alpha-cristobalite SiO2 (101) surface, single silanol coverage 4.9 /nm², reaction O-Si(nPr)Cl2* + H2O + H2O → O-Si(nPr)Cl(OH)* + HCl + H2O (co-reactant's ligand exchange; following O-H* + Si(nPr)Cl3 → O-Si(nPr)Cl2* + HCl; the grafted Si is bonded to one O of the surface), slab model with a 1.63 nm² lateral cell; transition-state theory on rev-vdW-DF2//r²SCAN+rVV10 (remark: r2SCAN+rVV10 missed its lab check on barriers; a higher saddle may lie on the way; a lower path may exist); log10(k/s⁻¹) from the adsorbed state at 100 °C: 1.2; log10(k/s⁻¹) from the adsorbed state at 200 °C: 3.8; log10(k/s⁻¹) from the adsorbed state at 300 °C: 5.5; log10(k/s⁻¹) from the adsorbed state at 400 °C: 6.8
SrTiO3 (perovskite, 4 f.u. cell, 3 Ba in place of Sr), lowest arrangement found, (110) film clamped to the lattice of SrRuO3, space group Pmm2; r²SCAN+rVV10 (remark: not checked against measurements; for one orientation of the dopants); average Ba bond length: 2.796 Å; minimum Ba bond distance d_min: 2.745 Å; effective number of neighbours coordinating barium: 11.9; greatest distance of any Ba atom from its ideal site: 0.08 Å; average Sr bond length: 2.757 Å; minimum Sr bond distance d_min: 2.698 Å
WOF4···CH3OH reactant complex on the gas-phase addition pathway to W(CH3O)(OH)F4, singlet state; PBE0-D3(BJ)//ωB97X-D3(BJ) (remark: not checked against measurements); H − H(separated reactants) at 298 K: -38.8 kJ mol⁻¹
3C-SiC (F-43m) with Bi on 0.926% of the C sites (4.5×10²⁰ cm⁻³), periodic array of neutral dopants, at the undoped r2SCAN lattice, no spin-orbit coupling; LAK on r²SCAN geometries (remark: not checked against measurements; the Fermi level is uncertain); Fermi level position above the CBM: 0.179 eV
gas-phase reaction BeH2 → BeH + H; a collision-limit estimate on CCSD(T)//PBE0-D3(BJ) (remark: not checked against measurements); log10 k∞ (s⁻¹), upper bound, 200 °C: -26.7; log10 k∞ (s⁻¹), upper bound, 300 °C: -19.1; log10 k∞ (s⁻¹), upper bound, 400 °C: -13.8
β-Si3N4(0001) with 6.0 OH and 6.0 NH per nm², HfCl4 adsorbed on a full inhibitor layer of (dimethylamino)trimethylsilane (bound by SiMe3(NMe2) + H* → SiC3H9* + C2H7N; 2.0 per nm²), less one molecule per cell,, 1.50 nm² cell; r²SCAN+rVV10 (remark: not checked against measurements; includes a rearrangement of the surface; the slab has a lower form); non-dissociative adsorption energy (negative if bound): -1.82 eV
H-covered Si0.5Ge0.5(001) 2×1 surface, epitaxially strained by −2.0% to match Si, reaction GeH4(g) + H* → GeH3* + H2(g) (exchange with a surface group; the molecule's Ge atom gives one of its own H atoms to the leaving group, and takes the surface's) at a surface Si atom, slab model with a 2.36 nm² lateral cell; rev-vdW-DF2//r²SCAN+rVV10 (remark: not checked against measurements; a lower path may exist; one random arrangement of the alloy); activation barrier relative to the adsorbed state: 1.93 eV; transition state energy with respect to the isolated reactants: 1.74 eV; energy barrier of the reverse surface reaction, from adsorbed products: 2.11 eV; overall energy barrier including desorption (largest rise from any state to a later one): 1.93 eV
NH3 adsorbed on bare Ti(0001), coverage 0.84 per nm², intact; vdW-DF2; length of the shortest adsorbate-to-surface N-Ti bond: 2.27 Å
bare Cu(100), recoil ejection of Cu from the surface, kick along the outward normal to the Cu atom, which has 8 Cu-Cu bonds to the surface and is outermost, 1.01 nm² cell at 0 K; r²SCAN+rVV10 on r²SCAN geometries (remark: the same calculation in r2SCAN missed its lab check on differences between elements' cohesive energies); energy required to fully detach neutral Cu without re-optimisation of any atomic positions: 4.80 eV
hydroxylated (-111) surface of monoclinic HfO2, bearing 2.3 terminal and 2.3 bridging OH groups per square nanometre, reaction O-H* + WF6 → O-WF5* + HF (first ligand exchange), slab model with a 1.31 nm² lateral cell; r²SCAN+rVV10 (remark: not checked against measurements); ΔE_rxn from the separated reactants to the separated products, at the most favourable site found: -2.30 eV
glassy InGaZnO4, In atom (neighbours O at 2.10, 2.12, 2.15, 2.23 and 2.36 Å; nearest metal Ga at 3.05 Å; 2.17 Å from the defect) with the most spin in its sphere at an O vacancy (charge +1; the missing O was bonded to 3 In and 1 Ga; nearest metals In at 2.1 Å, In at 2.2 Å, In at 2.3 Å, Ga at 2.3 Å and Ga at 3.3 Å); r²SCAN (remark: a learned potential made the glass; it may ionize in a larger cell; this form is never the stable one in HSE06); l = 0 component of the spin population in the atom's PAW augmentation sphere: 0.060 electrons; np↑ − np↓ within the atomic PAW sphere: 0.039 electrons; atomic d spin population ρd within the PAW radius: 0.007 electrons
cubic diamond (C), Se_C center, electrically neutral; r²SCAN + T-matrix and Boltzmann transport (remark: this method missed its lab check); defect concentration for a 10% reduction in lattice thermal conductivity at 300 K: 7.3e+17 cm⁻³; defect concentration for a 50% reduction in lattice thermal conductivity at 300 K: 1.1e+19 cm⁻³
monoclinic Hf0.5Zr0.5O2, space group P21/c, with In on 12.5% and Ta on 12.5% of cation sites, fully relaxed Hf12Zr12In4Ta4O64 supercell, one special quasi-random structure; r²SCAN+rVV10; density: 8.203 g/cc; effective phonon frequency of the polar modes: 339 cm-1
amorphous 1:1:4 indium-gallium-zinc oxide, O atom (bonded to 1 In and 3 Zn; 3.34 Å from the defect) at an O vacancy holding one H (charge -1; as H on metal; the missing O was bonded to 4 Zn; nearest metals Zn at 1.5 Å, Zn at 1.7 Å, In at 2.1 Å, Zn at 2.7 Å and Zn at 3.3 Å); r²SCAN (remark: such values missed their lab check; a learned potential made the glass; it may ionize in a larger cell; metals trap two of the electrons, and in HSE06 such forms are almost never as stable as charge +1); C_Q (e²qQ/h) of ¹⁷O: 2.94 MHz; electric-field-gradient (EFG) asymmetry η: 0.62
elementary step SiBr3Cl* → SiBr2Cl* + Br* over the silicon-terminated (021) facet of C49-phase TiSi2 (axis convention a < c < b); optB88-vdW//rev-vdW-DF2 (remark: the same calculation in rev-vdW-DF2 missed its lab check; DFT didn't follow the whole path); forward activation barrier from the adsorbed reactant: 0.46 eV; saddle-point energy with respect to the gaseous reactant: -0.10 eV
BeO (P63mc), (0001) I3 (T2) stacking fault; LDA on r²SCAN geometries (remark: not checked against measurements); planar fault energy: 61.9 mJ/m²